Calculated properties

- an S vacancy with added 2 F near the interface of amorphous HfO2 on monolayer WS2, 1.5 Å into the monolayer WS2 from interface 1: r2SCAN+rVV10 (remark: one site in one model; includes a wider rearrangement of the stack; the same calculation in HSE06 missed its lab check) E(0/-1) − Ev, 1L-WS₂ 1.25 eV, E(-1/-2) − Ev, 1L-WS₂ 1.69 eV